Calculated properties

crystal	space group	theory	result
V3Ru4Cu	R-3m	r2SCAN	average partial charge on vanadium by Bader partitioning 1.17 e; average partial charge on ruthenium by Bader partitioning -0.86 e; average partial charge on copper by Bader partitioning -0.08 e
LiSmO2	P2_1/c	r2SCAN	average partial charge on lithium by Bader partitioning 0.88 e; average partial charge on samarium by Bader partitioning 2.12 e; average partial charge on oxygen by Bader partitioning -1.50 e